Simulation summary

r2SCAN run on ordered Cd₀.₄Zn₀.₆O (I4̄m2) finished: theoretical smallest direct gap = 0.448 eV [experiment: Cd0.4Zn0.6O (alloy, wurtzite, P63mc): optical gap = 2.95 eV (direct, electrodeposited polycrystalline film, optical transmission)]
HSE06 run on GeSi₂O₆ (C2), +2.4% [100] uniaxial strain, lateral dimensions fixed finished: theoretical smallest direct gap = 6.610 eV